Simulation summary

Crystal; Case; Theory; Remark; Isotropic component of the boron-11 hyperfine interaction [MHz]; Axial part b of the boron-11 hyperfine tensor (where A∥ = a + 2b) [MHz]
zinc blende boron nitride; vanadium incorporated on the B sublattice, charge +1, spin 1/2, about D2d symmetry, nucleus: B with 4 N at 1.53 to 1.57 Å, 2.63 Å from the atom with the most spin, mean of 8 alike; DFT-HSE06; in a test radical the isotropic part was over 25% off the all-electron value; 11.3; 1.69